DFT results

Fe1 Ni2 Rh1 (I4/mmm, #139), (100) surface plane, d_slab = 7.1 Å by DFT-HSE06 -> E_vac − EF 4.37 eV